DFT results

intermetallic MgSc in R-3m, neutral Mg vacancy (V_Mg), 32-atom host supercell
functional: PBE
density of states within about 0.4 eV of the Fermi level: 1.164 states/eV per atom

ordered Al0.375Ga0.625Te0.5Se0.25S0.25, isolated sheet
functional: PBE+D3
remark: doubtful
electron affinity: 3.93 eV

ordered WS1.5Se0.5 in Cm, isolated sheet, 3L
functional: PBEsol
hole mass (harmonic mean over directions): 0.738 m_e

(110)-oriented ordered Si0.5Sn0.25Ge0.25 surface in P4/mmm, 5.4 Å thick
functional: PBE
mean distance to the nearest neighbour: 2.593 Å
distance between the film's outermost nuclei: 3.928 Å
shortest distance between two atoms: 2.476 Å